- the reaction Mo(C6H6)(CO)2* → Mo(CO)2* + C6H6* on Mo(110): harmonic transition-state theory on RPBE//rev-vdW-DF2 (remark: a much lower path may exist; DFT didn't follow the whole path) log10 of the rate constant of the forward reaction in s⁻¹ at 200 °C -16.4, log10 of the rate constant of the forward reaction in s⁻¹ at 300 °C -11.3, log10 of the rate constant of the forward reaction in s⁻¹ at 400 °C -7.6, log₁₀(k_−1/s⁻¹), reverse step, per site with θ = 1 for each reacting adsorbate, T = 300 °C -10.8
- single O atom inserted into amorphous Ta$_{2}$N, mean over cells, most stable site half filled in equilibrium with ideal triplet O2 gas: RPBE on rescaled r²SCAN geometries (remark: not checked against measurements; the glass itself settled at a site, which makes this unsure; a most stable site has a host atom moved to another place, and a lower one may have been missed; a learned potential made the glass) decimal logarithm of the gas-phase pressure in bar at 25 °C -109.0, decimal logarithm of the gas-phase pressure in bar at 100 °C -85.2, decimal logarithm of the gas-phase pressure in bar at 400 °C -43.2
- loss of one H atom from adsorbed CHCHCH(O)CHCCC to the Ru(10-11) surface, leaving CCHCH(O)CHCCC* and H*: optB88-vdW//rev-vdW-DF2 (remark: not checked against measurements) ΔE of reaction with adsorbates at infinite separation -0.66 eV
- [Ru(H$_{2}$O)$_{6}$]³⁺(aq) + C$_{4}$H$_{5}$NO$_{4}$²⁻(aq) ⇌ [Ru(C$_{4}$H$_{5}$NO$_{4}$)(H$_{2}$O)$_{3}$]⁺(aq) + 3 H$_{2}$O, ligand, in any protonation state: iminodiacetate: r²SCAN-D4/SMD//B3LYP-D4 with 12 explicit outer waters (remark: the same calculation in ωB97M-V/SMD missed its lab check; the method's mean absolute error on like measurements is 1.9 log units; a structure keeps a stray imaginary mode) log10 of the stability constant at 25 °C 25.6
- gas-phase dissociation GaMe(CF3) → GaMe + CF3: PBE0-D3(BJ)//ωB97X-D3(BJ) (remark: not checked against measurements) BDE at 0 K 1.40 eV
- diamond cubic Si (No. 227), N–C complex (N$_{i}$–C$_{Si}$), ground-state structure at each charge state q: HSE06 hybrid DFT relaxation volume at charge +1, Fermi level at the top of the valence band -18.6 Å3, relaxation volume at charge +1, Fermi level at the bottom of the conduction band -21.5 Å3, (dE_f/dε_∥)_min over orientations, (001) biaxial strain, tension positive, q = +1, E$_{F}$ = E$_{VBM}$ 51 meV/%, biaxial strain coefficient of the defect formation energy ((001) plane, tensile positive), highest value over all orientations, charge state +1, Fermi energy at the valence-band edge 329 meV/%, dE_f/dε for uniaxial stress ∥ [110] (ε > 0 in tension, q = +1, E$_{F}$ = E$_{VBM}$, min. over orientations) 11 meV/%, max ∂E$_{form}$/∂ε for [110] uniaxial stress, tension positive, maximum taken over orientations, charge state q = +1, ε$_{F}$ = VBM 223 meV/%
- the reaction CH3CNCH2* → CH2CNCH2* + H* on Ni/Si-terminated NiSi(111): rev-vdW-DF2 (remark: not checked against measurements; the surface itself rearranges) ΔE of reaction with adsorbates at infinite separation -0.11 eV
- amorphous In-Ga-Zn-O (In:Ga:Zn = 3:2:1), In atom (bonded to 6 O; to 5 O without the defect; 2.45 Å from the defect) at interstitial H (charge +1; as a hydroxyl; nearest metals In at 2.4 Å, In at 2.6 Å, Ga at 2.6 Å, Ga at 2.6 Å and Zn at 2.7 Å): r2SCAN meta-GGA (remark: such values missed their lab check, which had only other elements; a learned potential made the glass) ¹¹⁵In NQCC (C_Q) -234 MHz, asymmetry η$_{Q}$ of the quadrupole coupling tensor 0.20